Calculations on a Si_{Al}-Zr_{Al} pair in α-Al2O3 (R-3c, No. 167) with PBE0 yield a binding energy (positive if they attract) (Si_Al(+1) + Zr_Al(+1) → Si_Al–Zr_Al(+2)) of -0.35 eV, a binding energy (positive if they attract) (Si_Al(+1) + Zr_Al(-1) → Si_Al–Zr_Al(0)) of 2.37 eV and a binding energy (positive if they attract) (Si_Al(-1) + Zr_Al(-1) → Si_Al–Zr_Al(-2)) of 1.70 eV.
Calculations on a La_{Zr}-La_{Zr} pair in monoclinic ZrO2 with PBE0 yield a binding energy (positive if they attract) (La_Zr(-1) + La_Zr(-1) → La_Zr–La_Zr(-2)) of -0.05 eV.
Calculations on a S_{O}-O_{i} pair in monoclinic HfO2 with PBE0 (remark: S_O–O_i(0) has rearranged away from the named sites) yield a binding energy (positive if they attract) (S_O(0) + O_i(0) → S_O–O_i(0)) of 1.99 eV.
With HSE06, we obtain for a Zn_{Ga}-Zn_{Ga} pair in GaP a binding energy (positive if they attract) (Fermi level at the valence band's top) of 0.12 eV, a binding energy (positive if they attract) (Fermi level at mid-gap) of -0.35 eV, a binding energy (positive if they attract) (Fermi level at the conduction band's bottom) of -0.35 eV and a binding energy (positive if they attract) (between neutral defects) of 0.12 eV.
Calculations on a N_{O}-v_{In} pair in InGaZnO4 (P2/m, No. 10) (alloy with ordered site occupancy) with PBE0 yield a binding energy (positive if they attract) (N_O(0) + v_In(-3) → N_O–v_In(-3)) of -0.19 eV.
Calculations on an Al_{Si}-Mg_{Si} pair in alpha-quartz SiO2 with HSE06 (remark: Al_Si–Mg_Si(-3) may not be converged) yield a binding energy (positive if they attract) (Fermi level at the conduction band's bottom) of -2.19 eV.
Calculations on a B_{Ge}-Sn_{Ge} pair in zinc-blende Si0.5Ge0.5 (F-43m, No. 216) (alloy with ordered site occupancy) with HSE06 (remark: B_Ge–Sn_Ge(-1) can rearrange into a lower defect; Sn_Ge(0) can rearrange into a lower defect) yield a binding energy (positive if they attract) (B_Ge(-1) + Sn_Ge(0) → B_Ge–Sn_Ge(-1)) of 0.06 eV.
Calculations on a N_{O}-v_{Al} pair in rhombohedral perovskite LaAlO3 with HSE06 (remark: the host may rearrange around N_O–v_Al(+4); the host may rearrange around v_Al(+1)) yield a binding energy (positive if they attract) (N_O(+3) + v_Al(+1) → N_O–v_Al(+4)) of 7.17 eV.
Calculations on Hf on Ga's site next to Ti on Ga's site in β-Ga2O3 (C2/m) with HSE06 yield a binding energy (positive if they attract) (Hf_Ga(+1) + Ti_Ga(+1) → Hf_Ga–Ti_Ga(+2)) of -0.30 eV and a binding energy (positive if they attract) (Hf_Ga(+1) + Ti_Ga(0) → Hf_Ga–Ti_Ga(+1)) of 0.08 eV.
With HSE06, we obtain for an Al_{Si}-Sc_{Si} pair in 4H-SiC (P63mc, No. 186) a binding energy (positive if they attract) (Fermi level at the valence band's top) of 0.39 eV, a binding energy (positive if they attract) (Fermi level at mid-gap) of -0.45 eV, a binding energy (positive if they attract) (Fermi level at the conduction band's bottom) of -0.45 eV and a binding energy (positive if they attract) (between neutral defects) of 0.39 eV.
With r2SCAN, we obtain for a v_{O}-v_{O} pair in cassiterite (SnO2) a binding energy (positive if they attract) (v_O(+1) + v_O(+1) → v_O–v_O(+2)) of 1.52 eV.
Calculations on a Cd_{Ga}-Sn_{Ga} pair in GaN with HSE06 yield a binding energy (positive if they attract) (Fermi level at the valence band's top) of 0.08 eV, a binding energy (positive if they attract) (Fermi level at mid-gap) of 0.45 eV, a binding energy (positive if they attract) (Fermi level at the conduction band's bottom) of 0.45 eV and a binding energy (positive if they attract) (between neutral defects) of 3.18 eV.
Calculations on Ag on Cd's site next to P on Te's site in zinc-blende CdTe (F-43m) with HSE06 (remark: the host may rearrange around Ag_Cd–P_Te(0)) yield a binding energy (positive if they attract) (between neutral defects) of 0.68 eV.
With HSE06, we obtain for a Sn_{Ge}-F_{i} pair in Ge a binding energy (positive if they attract) (Fermi level at the valence band's top) of -0.02 eV, a binding energy (positive if they attract) (Fermi level at mid-gap) of 0.09 eV, a binding energy (positive if they attract) (Fermi level at the conduction band's bottom) of 0.09 eV and a binding energy (positive if they attract) (between neutral defects) of 0.09 eV.
Calculations on a F_{O}-Ga_{In} pair in bixbyite In2O3 with HSE06 yield a binding energy (positive if they attract) (F_O(+1) + Ga_In(0) → F_O–Ga_In(+1)) of 0.17 eV.
Calculations on a Ge_{Si}-O_{i} pair in beta-Si3N4 with HSE06 yield a binding energy (positive if they attract) (Fermi level at the valence band's top) of -0.07 eV and a binding energy (positive if they attract) (between neutral defects) of 0.01 eV.
Calculations on Mg on Hf's site next to Sc on Hf's site in HfZrO4 (Pc) (an ordered alloy) with PBE0 yield a binding energy (positive if they attract) (Mg_Hf(-2) + Sc_Hf(-1) → Mg_Hf–Sc_Hf(-3)) of -0.28 eV.
Calculations on a Cl_{O}-Cl_{O} pair in ZnO with HSE06 yield a binding energy (positive if they attract) (Fermi level at the valence band's top) of -0.49 eV, a binding energy (positive if they attract) (Fermi level at mid-gap) of -0.49 eV, a binding energy (positive if they attract) (Fermi level at the conduction band's bottom) of -0.49 eV and a binding energy (positive if they attract) (between neutral defects) of -0.49 eV.
With r2SCAN, we obtain for a C_{S}-C_{S} pair in 2H-MoS2 (P63/mmc, No. 194) a binding energy (positive if they attract) (C_S(0) + C_S(0) → C_S–C_S(0)) of 0.73 eV, a binding energy (positive if they attract) (C_S(-1) + C_S(0) → C_S–C_S(-1)) of 0.88 eV and a binding energy (positive if they attract) (C_S(-1) + C_S(-1) → C_S–C_S(-2)) of 0.59 eV.
Calculations on a Si_{La}-v_{La} pair in hexagonal La2O3 (P-3m1, No. 164) with PBE0 (remark: Si_La–v_La can rearrange into a lower defect) yield a binding energy (positive if they attract) (Si_La(+1) + v_La(-3) → Si_La–v_La(-2)) of 0.73 eV.
With r2SCAN, we obtain for a Mg_{C}-v_{C} pair in diamond (C) (remark: Mg_C–v_C(-3) may not be converged) a binding energy (positive if they attract) (Mg_C(-2) + v_C(-1) → Mg_C–v_C(-3)) of 6.47 eV.
With PBE0, we obtain for a vacancy of O next to interstitial H in MgO (Fm-3m) a binding energy (positive if they attract) (v_O(+2) + H_i(+1) → v_O–H_i(+3)) of -0.75 eV.
Calculations on Al on Ge's site next to N on O's site in rutile GeO2 (P42/mnm) with PBE0 (remark: Al_Ge–N_O(+4) may not be converged; the host may rearrange around N_O(+4)) yield a binding energy (positive if they attract) (Al_Ge(0) + N_O(+4) → Al_Ge–N_O(+4)) of 3.30 eV.
With PBE0, we obtain for a Ca_{Al}-Li_{Al} pair in AlN (remark: the host may rearrange around Ca_Al–Li_Al(+1)) a binding energy (positive if they attract) (Ca_Al(0) + Li_Al(+1) → Ca_Al–Li_Al(+1)) of 1.30 eV.